Task: estimate the r²SCAN+rVV10 result for the band of the Si-O stretch of O bonded to Ir and Si (one mode per cell) at the reacting site after the step O-H* + Ir(MeCp)(chd) → O-Ir(chd)* + MeCpH (chd = 1,3-cyclohexadiene) on α-cristobalite SiO2(101) with 4.9 single silanols per nm² (1.6 nm² cell) (remark: the product may have lower forms).
Answer: mean bond length ⟨r⟩ of the stretching bonds 1.620 Å, Cartesian interatomic force constant along the bond 25.4 eV/Å² and assigned motion's contribution to the vibrational band 75 %

Task: estimate the r²SCAN+rVV10 result for MoF6 adsorbate on a clean InP(110) substrate (non-dissociative adsorption, θ = 0.68 nm⁻²).
Answer: deformation energy of the substrate 0.37 eV, deformation energy of the adsorbate 1.46 eV, adsorbate-slab interaction energy, excluding deformation energies -2.95 eV and dispersion component of the adsorption energy from the nonlocal correlation functional -0.35 eV

Q: What does HSE06-D3(BJ)//r²SCAN+rVV10 give for the reaction Hf(NMe2)3* + F* + HNMe2(g) → Hf(NMe2)4* + HF(g) at a top Hf atom (originally bonded to 6 F) on amorphous HfF4 (surface area of 1.39 nm² per cell) (remark: not checked against measurements; a state may be metastable; one site of one small amorphous model)?
A: The ligand uptake energy (negative = exothermic) is 1.71 eV.

Task: estimate the RPBE on r²SCAN geometries result for the recoil ejection of F from the surface of tungsten (110) (clean starting surface, added fluorine coverage 14.2 nm⁻²) (outermost F atom with 2 F-W bonds to the surface, recoil along the outward surface normal, 0.85 nm² cell, 0 K) (remark: the same calculation in r2SCAN missed its lab check on differences between elements' cohesive energies).
Answer: energy to remove a neutral F atom to infinity without relaxation 4.79 eV

Task: estimate the HSE06-D3(BJ)//r²SCAN+rVV10 result for the reaction InMe2* → InMe* + Me* (further dissociation; following InMe3 → InMe2* + Me*; the grafted In is bonded to two O of the surface) on bare wurtzite ZnO(10-10) (1.34 nm² cell) (remark: not checked against measurements).
Answer: reaction energy (negative = exothermic) 0.87 eV and E_rxn to the product, at the best site located 0.79 eV

Q: What does r²SCAN molecular dynamics give for one impact of a neutral 50 eV Ar atom on Br-Si(100)(2×1) with one Si-Br bond on each dimer atom (55° off-normal incidence, trajectory 1.80 Å from Br sitting 2.1 Å above the top and 1.84 Å from Br sitting 2.1 Å above the top, 0 K substrate, depths referenced to the uppermost host atom, positive downward, negative above it) (remark: one trajectory, not a mean)?
A: The projectile KE after 304.5 fs is 13.95 eV.

Task: estimate the r²SCAN+rVV10 result for a vacuum-separated HfO2 (101) slab containing 5 cation planes and constructed from the tetragonal structure (space group P42/nmc) (indexing cell: 3.6 × 3.6 × 5.2 Å, surface substitution: O → 2 F, count on each face: 4 per 45 Å² cell) (remark: the same calculation in HSE06 missed its lab check; it may have no barrier to the lower form; only metastable; the k-mesh can miss a band edge).
Answer: ionisation energy from the bulk band edge (mean of both faces) 8.28 eV

Task: estimate the GGA-PBEsol result for randomly placed Ta atoms on Al sites in Al [Fm-3m] (5.8 per 100 lattice sites).
Answer: RMS atomic displacement from lattice sites 0.06 Å and largest principal lattice strain in any cell vs. the perfect crystal at the same volume (±2 points) 0.6 %

Q: What does HSE give for Pd at the Zr position in monoclinic ZrO2 [No. 14] (spin state with total moment 0 μB for defect charge 0 and 1 μB for defect charge -1) (remark: such energies were too low in their lab check)?
A: The vertical photoluminescence energy for electron capture at charge 0 is 1.78 eV and the vertical photoionization energy for electron emission from charge state -1 is 4.21 eV.

Task: estimate the rev-vdW-DF2 result for diffusion of the interstitial O in bulk θ-CuAl2 (remark: the same calculation in r2SCAN missed its lab check).
Answer: activation energy for migration 1.08 eV

Q: What does r²SCAN give for a Zn atom (bonded to 4 O; 3.56 Å from the defect) at interstitial H (charge +1; as a hydroxyl; nearest metals Ga at 2.4 Å, Zn at 2.6 Å, Zn at 2.7 Å, In at 2.7 Å and Ga at 3.0 Å) in amorphous InGaZnO_x (In/Ga/Zn molar ratio 2/1/3) (remark: such values missed their lab check; a learned potential made the glass)?
A: The QCC C_Q for Zn-67 is 21.2 MHz and the quadrupolar asymmetry is 0.88.

Q: What does r²SCAN on PBEsol geometries give for random substitution of titanium by rhodium in orthorhombic TiSi2 [No. 70] (9% of Ti sites, equivalent to 2.9 per 100 total lattice sites)?
A: The approximate Ti share of the projected DOS at the Fermi level is 74 %, the approximate Si share of the projected DOS at the Fermi level is 18 % and the approximate Rh share of the projected DOS at the Fermi level is 8 %.

Task: estimate the ωB97M-V/SMD//B3LYP-D4 result for the aqueous reaction HCl + AlCl2(AsH2)(H2O) → AsH3 + AlCl3(H2O) (undissociated molecules at 1 mol/L in pure water, no explicit solvent) (remark: checked against only a few measurements).
Answer: Gibbs free energy of reaction at 25 °C -107.4 kJ mol⁻¹ and change in electronic energy on reaction -105.9 kJ mol⁻¹

Q: What does r²SCAN give for an O atom (bonded to 3 In and 1 Ga; 3.11 Å from the defect) at an O vacancy (charge +2; the missing O was bonded to 2 In and 1 Ga; nearest metals Ga at 2.0 Å, In at 2.3 Å, In at 2.6 Å, Ga at 2.9 Å and Ga at 3.7 Å) in a-InGaO (In:Ga = 2:1) (remark: not checked against measurements; a learned potential made the glass; without the cell's charged background, about 0.2 eV higher per unit of positive charge; with the core hole its sign may differ)?
A: The initial-state O 1s core-level shift (CLS) from the mean O binding energy in the defect-free film is 0.15 eV and the initial-state ΔBE(O 1s) vs. the same atom without the defect is 0.22 eV.

Task: estimate the r²SCAN+rVV10 result for the reaction Si-H + H2 → Si-H + H2 of one molecule with one Si-H bond in a-SiCN:H with 21 at.% H (modeled as Si46N32C26H28) (at one 1.49 Å bond picked as typical, with the attacked Si bonded to 1 H, 1 N and 2 C, and the leaving H to 1 Si, before the molecule comes) (remark: the glass is a bond-switching model).
Answer: Bader charge on Si at the site of attack 2.80 e and net Bader charge on the departing H -0.67 e

Task: estimate the PBEsol + non-self-consistent spin-orbit coupling on rescaled r²SCAN geometries result for a freestanding 1.34-nm-thick (100)-oriented thin film of cubic TaC [No. 225] (6-layer slab at 300 K, current in the [011] direction) (remark: not checked against measurements).
Answer: ballistic conductance per unit width 16.2 G₀/nm, Sharvin conductance per unit cross section GSh/A 0.940 ×10¹⁵ S/m², area-normalized ballistic conductance relative to bulk 0.870 and fraction of bulk conductivity at the same constant scattering time 0.774

Task: estimate the r²SCAN+rVV10 result for polar orthorhombic ZrO2 (No. 29) with 1.56% of the anions replaced by C and 1.56% of the O sites vacant to balance charge (uniform switching with interconversion of polar and spacer layers, Zr32CO62 supercell, no external stress).
Answer: average relative displacement of anions and cations on polarization reversal 0.516 Å and effective charge of an anion over its travel -2.00 e

Q: What does r²SCAN+rVV10 + harmonic transition-state theory on rescaled r²SCAN geometries and vibrations give for F migration by the interstitial mechanism in VSi2 [P6222] (in the slowest direction, within the (001) plane) (remark: not checked against measurements; most of the impurity would be trapped at vacancies, so a measured diffusivity would be lower; reaching this path from the most stable site may cost more)?
A: The log10 diffusivity (m²/s, T = 100 °C) is -14.2, the log10 diffusivity (m²/s, T = 400 °C) is -10.7, the log10 diffusivity (m²/s, T = 800 °C) is -9.2, the apparent activation energy of the diffusion coefficient at 400 °C is 0.57 eV and the log₁₀[D₀/(m² s⁻¹)] at 400 °C is -6.5.

Task: estimate the HSE result for interstitial N in 2H-MoS2 [P63/mmc] (remark: a lower state may be missing; this method missed its lab check).
Answer: (0/-1) level's depth below the conduction band minimum 0.67 eV

Q: What does DD-PBE0 on HSE06 geometries give for Ir at the Si position in β-Si3N4 (charge -1, spin 1, about Cs symmetry, nucleus: Si with 4 N at 1.67 to 1.79 Å, 2.8 Å from the atom with the most spin) (remark: the ground state is unsure; the isotropic part lacks core polarization)?
A: The ²⁹Si a_iso is 4.42 MHz and the axial spin-dipolar term b of the ²⁹Si A-tensor (A∥ = a_iso + 2b) is -0.79 MHz.

Q: What does r²SCAN on HSE06 geometries give for an Y–O defect pair (Y_Al–O_N) in wurtzite AlN [No. 186] (charge 0, spin 1/2, about C1 symmetry, nucleus: N with 4 Al at 1.86 to 1.91 Å, 1.91 Å from the atom with the most spin) (remark: this charge is never the stable one)?
A: The CQ(¹⁴N) is -0.24 MHz and the net spin within the atom's Voronoi cell is 0.077 electrons.

Q: What does PBEsol ΔSCF on HSE06 geometries give for an O atom (bonded to 2 Si at 1.64 to 1.65 Å with an angle of 133°; 1.5 Å from the defect's centre; 0.9 Å into the amorphous SiO2 from the interface at the Si face (0001) of 4H-SiC) at an O vacancy with added H (charge -1; 1.6 Å into the amorphous SiO2 from the interface at the Si face (0001) of 4H-SiC) in a stack of nitrided SiO2 on the (0001) and (000-1) faces of 4H-SiC (remark: atoms' shifts narrowly missed their lab check; one small model of the interface; a lower structure may be missing)?
A: The ΔEB(O 1s) relative to the same atom in the defect-free system is -0.59 eV, the O 1s chemical shift due to initial-state effects, relative to the same atom in the defect-free system is -0.48 eV and the screening part of the defect-induced O 1s core-level shift (same atom, with vs. without the defect) is -0.11 eV.

Q: What does TASK on r²SCAN geometries give for MgZnO2 (Pmc2₁) with 6.25% Sn substitution for Mg (1.3×10²¹ cm⁻³) (ordered alloy, periodically repeated neutral dopants, lattice constants fixed at the undoped r2SCAN values, no SOC) (remark: not checked against measurements)?
A: The ΔE_VBM (doped minus undoped, host cores aligned) is -0.005 eV, the remaining spectral weight at the top of the valence band is 90 % and the Sn contribution to the valence band maximum is 0.1 %.

Task: estimate the rev-vdW-DF2 result for the sublimation Y2(OtBu)2(C5H5)4(s) → Y2(OtBu)2(C5H5)4(g) (molecular solid, P21/c, 2 f.u. per primitive cell, assumed isostructural with the erbium analogue) (remark: this method missed its lab check on differences between like compounds; probably too high, as the crystal has no thermal expansion or disorder; a very soft mode may overstate the entropy and pressure).
Answer: S_gas − S_solid at 298 K and 1 bar 230 J/(mol K)